[r2SCAN] diffusion of Bi in the plane of the coincidence interface of Cu(111) with Si-terminated 3C-SiC(111), 13:9 surface unit cells, twist angle 13.9°, in-plane strain in SiC of -1.4% and -1.4% (remark: this method missed its lab check; an idealized interface): energy difference between substitutional Bi and the most stable state of Bi there = 0.00 eV, energy of the Bi_Cu–V_Cu pair relative to the most stable Bi state there = 0.52 eV